Calculated properties

compound	space group	method	computed least direct gap [eV]
Re3GeAs6	I4/mmm	hybrid DFT (HSE06)	0.71